crystal  symmetry  functional  calculated offset of the lowest direct bandgap above the fundamental bandgap with the GLLB-SC functional [eV]
Cd4S3Se  Pmn21  GLLB-SC  0.00
Mg3O6Te  R-3  GLLB-SC  0.19